First-principles data

r2SCAN+rVV10//rev-vdW-DF2 predicts that MoO2Cl2(ads) → MoO2Cl(ads) + Cl(ads) on Mo(110) at a NH precoverage of 7.1 nm⁻² (lateral cell area: 1.12 nm²) (remark: the same calculation in rev-vdW-DF2 missed its lab check on clean surfaces' barriers; the layer has a lower arrangement that the search missed; the layer rearranges into a higher form than its reference, and a lower one may exist; the search may have missed a lower arrangement of the layer) has a saddle-point energy with respect to the gaseous reactant of -4.58 eV and a transition-state energy relative to that on the clean surface, both referenced to the gas phase of 0.47 eV.
RPBE//rev-vdW-DF2 gives the reaction Ru(EtCp)2* → Ru(cyclo[C(CHCH3)CHCHCHCH])(EtCp)* + H* on Ru(0001) precovered with 7.5 O per nm² (lateral cell area: 1.59 nm²) (remark: the barrier may be too high, as the path starts above the reactants' lowest state; any barrier to entering the layer is left out) a saddle-point energy with respect to the gaseous reactant of 1.76 eV.
r2SCAN+rVV10//rev-vdW-DF2 predicts that the dissociation of adsorbed SiI2 into adsorbed SiI and adsorbed I on the Si-terminated (021) surface of C49-TiSi2 (indexed with a < c < b) (remark: the same calculation in rev-vdW-DF2 missed its lab check; the saddle has no imaginary mode on a rigid slab) has a saddle-point energy with respect to the gaseous reactant of -2.58 eV.
optB88-vdW//rev-vdW-DF2 gives *SiH2F2 → *SiH2F + *F over Rh(211) (remark: the same calculation in rev-vdW-DF2 missed its lab check; it probably has a faster way to split; only an estimate, as no saddle converged; a reactant or product has no intact minimum) a saddle-point energy with respect to the gaseous reactant of -0.81 eV.
optB88-vdW//rev-vdW-DF2 gives CH3CH2OH(a) → CH3CHOH(a) + H(a) on the Ir(111) surface with a preadsorbed fluorine density of 11.6 atoms/nm² (lateral cell area: 1.03 nm²) (remark: the same calculation in rev-vdW-DF2 missed its lab check on clean surfaces' barriers; any barrier to entering the layer is left out) a saddle-point energy with respect to the gaseous reactant of -1.45 eV.
r2SCAN+rVV10//rev-vdW-DF2 predicts that the elementary step SiBr2I2* + * → SiBrI2* + Br* on tetragonal MoSi2(112) with Si termination (remark: the same calculation in rev-vdW-DF2 missed its lab check; the barrier may be far too high, as the path may not begin at the reactant's lowest pose; the saddle is mainly another motion than the bond's breaking) has a saddle-point energy with respect to the gaseous reactant of -0.32 eV.
r2SCAN+rVV10//rev-vdW-DF2 predicts that the reaction Cu(dmap)2* → Cu(CH3N(CH3)CH2C(CH3)O)(dmap)* + H* on Al-terminated θ-CuAl2(001) precovered with 21.9 Cu per nm² (1.83 nm² cell, dmap: 1-dimethylamino-2-propoxide) (remark: the same calculation in rev-vdW-DF2 missed its lab check on clean surfaces' barriers; the layer has a lower arrangement that the search missed; the barrier may be far too high, as the path may not begin at the reactant's lowest pose; the surface itself rearranges; the layer rearranges into a lower form than its reference; the layer is metastable) has a saddle-point energy with respect to the gaseous reactant of -3.41 eV.